Computed values

RaTiO3 (R3m) was studied in r2SCAN+rVV10, where its net magnetic moment equals 0.00 μB/atom.
Ba3In4O9 (R32) was studied in DFT-r2SCAN, where its electrons' distance to the next band at their edge equals 2.72 eV, its holes' least distance to the next band, among the states near their edge equals 0.00 eV, its hole mass in the lightest direction equals 1.78 mₑ, its hole mass in the heaviest direction equals 11.7 mₑ, its distance from the holes' edge to the other spin's equals 0.00 eV and its holes' distance to the next band at their edge equals 0.42 eV.
Within DFT-r2SCAN, Li2CaTiO4 (P3121) is found to have a net magnetic moment of 0.00 μB/atom.
Within DFT-r2SCAN, La15Pt44B16 (P4/mmm) is found to have a bulk modulus of 167 GPa.